When wurtzite-type Al₀.₇₅Sc₀.₂₅N with gallium substituted on 8.33% of the cation sites (stress-free, one quasi-random Al32Sc12Ga4N48 cell) is calculated with HSE06 on r²SCAN+rVV10 geometries (remark: this method missed its lab check), the computed band gap (counting any defect levels) is 4.82 eV. We ran LAK on r²SCAN geometries on an H atom (neighbours Zn at 1.66 Å (which has 3 O), Zn at 1.76 Å (4 O); nearest O at 2.66 and 2.73 Å) at an O vacancy holding one H (charge -1; as H on metal; the missing O was bonded to 1 In, 1 Ga and 1 Zn; nearest metals In at 1.7 Å, Ga at 1.8 Å, Zn at 2.1 Å, Zn at 2.8 Å and Ga at 3.1 Å) in InGaZnO₄ (amorphous, quench rate = 3 K/ps) (remark: such values missed their lab check, which had only other elements; a learned potential made the glass; metals trap two of the electrons, and in HSE06 such forms are almost never as stable as charge +1) and found that its quadrupole coupling C_Q of ²H is -0.042 MHz and its field-gradient asymmetry η is 0.79. When dissolved Ru in TiB2 [P6/mmm] (rich limits set by the pure elements or spontaneous vacancies, ignoring other compounds) is calculated with r2SCAN (remark: not checked against measurements; may not be converged with the cell's size; this route is in doubt), the equilibrium activation energy of diffusion as an interstitial, from its most stable site (Ti-rich) is 7.09 eV and the equilibrium activation energy of diffusion as an interstitial, from its most stable site (B-rich) is 10.45 eV. When the reaction O-H* + Hf(MeCp)2Me2 → O-Hf(MeCp)2Me* + CH4 (Hf(MeCp)2Me2 = dimethylbis(methylcyclopentadienyl)hafnium) on a-Al₂O₃ (7.2 OH/nm²) (2.22 nm² cell, gas at 10 Pa) is calculated with transition-state theory on optB88-vdW//r²SCAN+rVV10 (remark: r2SCAN+rVV10 missed its lab check on sticking probabilities; one patch of a glass that a learned potential made; the slab has a lower form), the log10 of the reverse rate constant in s⁻¹ (250 °C) is -9.4 and the log10 of the reaction probability per collision (250 °C) is 0.0. We ran scalar-relativistic r²SCAN on the I + Pt system (two neutral atoms in free space) (lowest electronic state found, positive if the Pt end is positive) and found that its dipole moment (1.5 Å apart) is 0.66 D, its dipole moment (1.6 Å apart) is 0.80 D, its dipole moment (1.8 Å apart) is 0.82 D, its dipole moment (2 Å apart) is 0.79 D and its dipole moment (2.2 Å apart) is 0.92 D. We ran r²SCAN+rVV10//rev-vdW-DF2 on CHNH₂ adsorbed on the Ru (10-11) facet (remark: the same calculation in rev-vdW-DF2 missed its lab check) and found that its formation energy (against CH4(g), NH3(g) and H2(g)) is 0.26 eV. When Na adatom on a free-standing 1H-WS₂ monolayer with a V_S2 column vacancy (top and bottom S of the same column missing) is calculated with r²SCAN+rVV10 (remark: this method missed its lab check), the binding energy (at its deepest site, against the free atom, positive if bound) is 2.16 eV, the energy relative to the free atom (at the transition state for passing through) is 5.29 eV, the energy relative to bulk Na (at its deepest site) is -1.02 eV, the energy relative to bulk Na (at the transition state for passing through) is 6.42 eV, the energy relative to an adatom on the pristine sheet (at its deepest site) is -1.11 eV and the energy relative to an adatom on the pristine sheet (at the transition state for passing through) is 6.34 eV. When Au on Si's site in β-Si3N4 [P63/m] (charge -2, spin 1/2, about C1 symmetry, nucleus: Si with 4 N at 1.67 to 1.75 Å, 3.14 Å from the atom with the most spin) is calculated with HSE06 (remark: the isotropic part lacks core polarization), the isotropic ²⁹Si hyperfine coupling a is 3.21 MHz and the axial ²⁹Si hyperfine coupling b (A∥ = a + 2b) is -2.14 MHz.